zinc-blende GaAs, point defect P_Ga, q = +1, 1 unpaired spin / r²SCAN / off-center displacement of P 0.01 Å